Calculated properties

compound; symmetry; method; result
YMo2W2Cu3O12; No. 12; MACE-MPA-0 (machine-learned potential); "Hill shear modulus 55.55 GPa; Hill-averaged Young's modulus 152.4 GPa; frequency of the highest optical mode at Γ in the computed cell 658.6 cm⁻¹; YW4Cu3O12–YMo4Cu3O12 mixing energy (Im-3 endmembers as reference) -30.13 meV atom⁻¹; polycrystalline Poisson's ratio ν (Hill average) 0.372; aggregate compressional wave velocity VP 6.086 km s⁻¹"
Ir4Cu3Pd; No. 21; PET-OMat-S (machine-learned potential); "Hill shear modulus 90.77 GPa; Hill-averaged Young's modulus 241.9 GPa; frequency of the highest optical mode at Γ in the computed cell 235.2 cm⁻¹; IrCu–IrPd mixing energy (I41/amd endmembers as reference) -9.408 meV atom⁻¹; polycrystalline Poisson's ratio ν (Hill average) 0.332; aggregate compressional wave velocity VP 4.731 km s⁻¹"
InGa5Al2P2As6; Fmm2; PET-OMat-S (machine-learned potential); "Hill shear modulus 37.66 GPa; Hill-averaged Young's modulus 94.15 GPa; frequency of the highest optical mode at Γ in the computed cell 393.0 cm⁻¹; In3AlPAs3–Ga3AlPAs3 mixing energy (Pmm2 endmembers as reference) 6.936 meV atom⁻¹; polycrystalline Poisson's ratio ν (Hill average) 0.250; hardness (Vickers, empirical estimate) 5.687 GPa"
MgOsO4; No. 13; MACE-MPA-0 (machine-learned potential); "Hill shear modulus 53.25 GPa; Hill-averaged Young's modulus 138.2 GPa; frequency of the highest optical mode at Γ in the computed cell 753.0 cm⁻¹; polycrystalline Poisson's ratio ν (Hill average) 0.298; aggregate compressional wave velocity VP 5.172 km s⁻¹; transverse sound velocity vt of the polycrystalline aggregate 2.776 km s⁻¹"